First-principles data

When Cs2O (R-3m) is measured, the cohesive energy is 723 kJ/mol, or 2.5 eV per atom (atomization energy of the solid, per formula unit). When Cs2O (hexagonal, R-3m) is measured, the density is 4.65 g/cm³ (298 K). Within r²SCAN, orthorhombic cesium oxide (Pnnm) is found to have a theoretical density of 4.76 g/cm^3, an energy above the convex hull of competing phases of 58 meV atom⁻¹ and a cohesive energy Ec of 2.45 eV/atom.

Within r²SCAN, orthorhombic intermetallic La2Pb5Sn3 (Cmmm) is found to have a theoretical density of 9.25 g/cm^3, an energy above the convex hull of competing phases of 21 meV atom⁻¹, a cohesive energy Ec of 3.60 eV/atom and a density of states at the Fermi energy of 0.45 per eV per atom.

trigonal Mg8Th6Na2RbP8N6H (P3m1) was studied in r2SCAN+rVV10, where its theoretical density equals 5.23 g/cm^3, its energy above the convex hull of competing phases equals 8 meV atom⁻¹ and its cohesive energy Ec equals 4.88 eV/atom.

rhombohedral intermetallic CoPdPt2 (R-3m) was studied in r²SCAN, where its theoretical density equals 16.14 g/cm^3, its energy above the convex hull of competing phases equals 31 meV atom⁻¹, its cohesive energy Ec equals 5.15 eV/atom and its density of states at the Fermi energy equals 0.82 per eV per atom.